DFT results

Q: What does DFT-r2SCAN give for a (103)-oriented In$_{16}$O$_{17}$ surface (No. 119) (remark: may be polar)?
A: The surface energy σ is 0.74 J/m².

Task: estimate the r2SCANh result for β-SrCN$_2$.
Answer: formation enthalpy -0.98 eV/atom
When SrCN2 (phase not stated) is measured, the formation enthalpy is -72.5 kcal/mol (298 K).

Q: What does r2SCAN+rVV10 give for Ga$_2$Se$_5$ (No. 87)?
A: The shear modulus is 27 GPa and the elastic modulus is 62 GPa.

Task: estimate the Meep, on r2SCAN with the gap of HSE06 result for Nb3Sb2Te5 (I-43m).
Answer: wire-grid extinction ratio (ER) at λ = 365 nm 47.0 dB and pass-axis transmittance of the wire grid at 365 nm 60 %

Q: What does TASK give for Sr$_2$CaSn$_6$N$_6$ (No. 148)?
A: The computed TASK band gap indirectness (E$_{dir}$ − E$_g$) is 0.18 eV.

Task: estimate the DFT-r2SCAN result for La$_2$Ti$_4$O$_{11}$ (No. 167).
Answer: shear modulus 69 GPa and elastic modulus 183 GPa

Q: What does DFT-r2SCAN give for ordered NaW$_{0.5}$Mo$_{0.5}$O$_3$ (No. 225)?
A: The volume is 11.6 Å³/atom.

Q: What does Boltzmann equation in r2SCAN give for SrBi$_2$O$_6$ (No. 162) (temperature: 300, grain: 50)?
A: The orientation-averaged phonon thermal conductivity at 300 K from r²SCAN Boltzmann transport calculations is 5.77 W m⁻¹ K⁻¹, the r2SCAN BTE phonon thermal conductivity κ$_{ph}$ in the direction of poorest heat conduction at 300 K is 3.61 W m⁻¹ K⁻¹, the κ$_{ph}$ anisotropy ratio (max/min, 300 K, r2SCAN-BTE) is 1.90, the r2SCAN Boltzmann-equation mean phonon linewidth relative to frequency at 300 K is 1.34 %, the proportion of κ$_L$ due to wave-like phonon tunnelling at 300 K (Boltzmann equation, r2SCAN) is 2.58 % and the average lattice thermal conductivity at 300 K for a grain size of 50 nm (r2SCAN) is 3.2 W m⁻¹ K⁻¹.